{"compound": "YH2Se2Br", "space_group": "P21/m, monoclinic", "method": "rev-vdW-DF2", "net magnetic moment μ [μ_B/atom]": 0.00}
{"compound": "molybdenum dioxydifluoride", "space_group": "Cc, monoclinic", "method": "DD-r2SCANH with spin-orbit coupling", "calculated bandgap energy [eV]": 6.50}
{"compound": "Rh2IrH", "space_group": "P-3m1", "method": "r²SCAN", "calculated bandgap energy [eV]": 0.00}
{"compound": "NbSeS", "space_group": "P63mc", "method": "r2SCAN+rVV10", "E_f [eV per atom]": -1.12}
{"compound": "Li3GeS2Cl", "space_group": "P21/m, monoclinic", "method": "r²SCAN", "cell volume per atom [Å³ per atom]": 19.9}
{"compound": "ThCo2Si2", "space_group": "I4/mmm, tetragonal", "method": "r2SCAN+rVV10", "cell volume per atom [Å³ per atom]": 15.5}
{"compound": "TiGeTe", "space_group": "P4/nmm, tetragonal", "method": "r²SCAN", "net magnetic moment μ [μ_B/atom]": 0.00}
{"compound": "Mg2PtIn2", "space_group": "P4/mmm, tetragonal", "method": "r²SCAN", "D_calc [g cm⁻³]": 7.71, "cohesive energy (E_coh) [eV per atom]": 3.21, "electronic DOS g(E_F) [per eV per atom]": 0.33}
{"compound": "HfZrH6", "space_group": "Pm-3, cubic", "method": "r²SCAN", "net magnetic moment μ [μ_B/atom]": 0.00}
{"compound": "Ca2CoTaO6", "space_group": "C2/m", "system": "no spin", "method": "r2SCAN+U", "cell volume per atom [Å³ per atom]": 11.1}
{"compound": "Ba4ZrB9N9F12", "space_group": "C2, monoclinic", "method": "r²SCAN", "D_calc [g cm⁻³]": 3.99, "energy relative to competing phases [meV atom⁻¹]": 57, "cohesive energy (E_coh) [eV per atom]": 6.22}
{"compound": "Tl2MgSiSe4", "space_group": "C2/c", "method": "r2SCAN+rVV10", "D_calc [g cm⁻³]": 5.76, "energy relative to competing phases [meV atom⁻¹]": 38, "cohesive energy (E_coh) [eV per atom]": 3.51}